1. HfO2 (space group P42/nmc), C on O's site: r²SCAN with HSE06 band edges (remark: an unsure finite-size correction; the host's gap may be too narrow) transition level (6+/2−) above Ev 3.28 eV, transition level (6+/2−) below Ec 3.08 eV